formula & space group & case & functional & result \\
\hline
LiMg & P-6m2 & +1.5% biaxial strain in the (10-10) plane & CHGNet 0.3.0 (machine-learned potential) & volume per atom 21.5 Å³/atom \\
In2PAs & P-4m2 & - & GW (G₀W₀@PBE) & theoretical E$_g$ 0.78 eV \\